Task: estimate the HSE result for Zn₃Hg₃Se₄Te₂ (space group P3m1) ([0001] axis strained uniaxially by -4.5%).
Answer: calculated electronic band gap 0.60 eV

Q: What does r²SCAN give for silica (space group Ama2) (under an applied pressure of 8 GPa)?
A: The calculated electronic band gap is 6.99 eV.
Measurements on SiO2 (phase not stated) at ambient pressure find a band gap of 9.0 eV (indirect).

Task: estimate the r²SCAN result for Bi₂Al₂Ca (space group P6₃/mmc) (remark: doubtful: the gap is so narrow that the bands may be crossed or inverted).
Answer: calculated electronic band gap 0.06 eV

Q: What does vdW-DF-cx give for SrCuSb (space group P63/mmc)?
A: The calculated electronic band gap is 0.00 eV.

Q: What does r²SCAN give for Cu₂NaKS₂ (space group Cm)?
A: The calculated electronic band gap is 0.64 eV.

Q: What does vdW-DF2 give for MoV₂TiO₆ (space group R3) (remark: doubtful)?
A: The calculated electronic band gap is 0.00 eV.

Task: estimate the r²SCAN result for YGa2 (space group Cmcm) (on the lattice of YSn2).
Answer: calculated electronic band gap 0.00 eV
Experimentally, unstrained YGa2 (C32, P6/mmm) has a band gap of 0 eV (a metal, no gap).

Task: estimate the r2SCAN+SOC result for L10 CuAu (-4.5% (100) biaxial strain).
Answer: calculated electronic band gap 0.00 eV

Task: estimate the HSEsol result for SnTa₂S₂Se₄ (space group P3m1).
Answer: calculated electronic band gap 0.00 eV

Q: What does HSE06+D3(BJ) give for HfSTe (space group P3m1)?
A: The calculated electronic band gap is 0.32 eV.

Task: estimate the r2SCAN0 result for pyrochlore-type scandium disilicate.
Answer: calculated electronic band gap 6.83 eV

Task: estimate the DFT-LDA result for CuSnBiSb (space group Pm).
Answer: calculated electronic band gap 0.00 eV